Q: What does PBEsol give for trigonal TiV₂MoN₄ (P3m1, #156) (remark: without LO-TO splitting)?
A: The highest-frequency Γ mode without LO–TO splitting is 655 cm-1.

Q: What does PET-OMat-S (machine-learned potential) give for orthorhombic MgHg₂Te₃ (Imm2, #44) (remark: without LO-TO splitting)?
A: The highest-frequency Γ mode without LO–TO splitting is 234 cm-1.

Q: What does r2SCAN give for tetragonal ScZrV₂Sb₂ (I4mm, #107) (remark: without LO-TO splitting)?
A: The highest-frequency Γ mode without LO–TO splitting is 286 cm-1.

Task: estimate the HSE06 result for tetragonal Ta₂Ni (I4/mmm, #139) (remark: without LO-TO splitting).
Answer: highest-frequency Γ mode without LO–TO splitting 201 cm-1